First-principles data

- Ta₄GaC₂As (space group P6̄m2, no. 187), using the Ta₄SnC₂As cell parameters: DFT (LDA) density of states within about 0.2 eV of the Fermi level 0.337 states/eV per atom
- MoRu (space group Pm-3m), on the lattice of VRu: MS0 density of states within about 0.2 eV of the Fermi level 1.625 states/eV per atom, mean Fermi velocity 4.268 10⁵ m/s
- tantalum monosulfide (TaS) (space group P6₃/mmc, no. 194): TPSS density of states within about 0.2 eV of the Fermi level 0.612 states/eV per atom, mean Fermi velocity 6.116 10⁵ m/s
- MoSi2-type AlAu₂ (space group I4/mmm, no. 139): hybrid DFT (HSE06) density of states within about 0.2 eV of the Fermi level 0.208 states/eV per atom, mean Fermi velocity 13.04 10⁵ m/s